Calculated properties

We ran r²SCANh on Li5Sc4WIr4AuSn5 (space group I-4) and found that its calculated band gap is 1.42 eV.